DFT results

According to DFT-PBEsol, a substitutional scandium impurity at the indium site ($\mathrm{Sc_{In}}$) in Pd$_{5}$InSe [P4/mmm] (on 1 of 4 sublattice sites) has a density of states within about 0.4 eV of the Fermi level of 0.421 states/eV per atom.

At the HSE12s level, the (010) surface of Ag$_{3}$Zn$_{2}$F$_{8}$ [C2/m] (9.6 Å thick film) shows a density of states within about 0.2 eV of the Fermi level of 0.322 states/eV per atom.

According to DFT-PBEsol, a substitutional rhodium impurity at the indium site ($\mathrm{Rh_{In}}$) in fluorite-type PtIn$_{2}$ (on 1 of 16 sublattice sites) (remark: doubtful) has a substitution energy of 1.12 eV.

At the DFT-r2SCAN level, the (001) surface of AuAsTe [C2/m] (13.1 Å thick film) shows a mean distance to the nearest neighbour of 2.555 Å, a distance between the film's outermost nuclei of 11.82 Å and a shortest distance between two atoms of 2.478 Å.